DFT results

Crystal, Symmetry, System, Method, Remark, Result
Mg4InSe5, I4/mmm, -, r2SCAN, -, density of states within about 0.2 eV of the Fermi level 0.059 states/eV per atom
orthorhombic Ga3As2Sb, "Immm, no. 71", -, HSE06, -, density of states within about 0.2 eV of the Fermi level 0.428 states/eV per atom
Mo5Pd, Cmmm, on the lattice of Nb5Pd, rVV10, -, density of states within about 0.2 eV of the Fermi level 1.066 states/eV per atom
tetragonal Ni2Ge, "P4/nmm, no. 129", -, MS0, "doubtful: the average over energy may be far from the value at the Fermi level itself, and can even change the other way", density of states within about 0.2 eV of the Fermi level 0.281 states/eV per atom
Fe2Pt3Co2, C2/m, -, HSE06, doubtful: the cell isn't fully relaxed, density of states within about 0.2 eV of the Fermi level 0.314 states/eV per atom; spin polarisation near the Fermi level -28.74 %; largest spin moment on one atom 3.408 μB
Cu6InGe, P4/mmm, -, HISS, -, density of states within about 0.2 eV of the Fermi level 0.189 states/eV per atom
monoclinic Ni4SiGe3, "Pm, no. 6", (010) plane strained biaxially by -1.5%, PBEsol, -, "density of states within about 0.2 eV of the Fermi level 0.264 states/eV per atom; mean in-plane stress, positive in tension -2.338 GPa"
trigonal Co2ZrSb2, "P-3m1, no. 164", pressurized to 1.5 GPa, AM05, -, density of states within about 0.2 eV of the Fermi level 0.824 states/eV per atom
alpha-PtTi, -, -, LDA, -, density of states within about 0.2 eV of the Fermi level 1.033 states/eV per atom; mean Fermi velocity 3.302 10⁵ m/s
hexagonal Al6Zn2Fe, "P-62m, no. 189", (0001) plane strained biaxially by +1%, LDA, -, density of states within about 0.2 eV of the Fermi level 0.432 states/eV per atom
monoclinic ScBN2, "C2/m, no. 12", +2% uniaxial deformation along [100], rSCAN, -, density of states within about 0.2 eV of the Fermi level 0.076 states/eV per atom
tetragonal FeRuBi2O6, "P4/mmm, no. 123", pressurized to 5 GPa, OFR2, -, density of states within about 0.2 eV of the Fermi level 0.392 states/eV per atom; spin polarisation near the Fermi level -56.86 %; largest spin moment on one atom 3.492 μB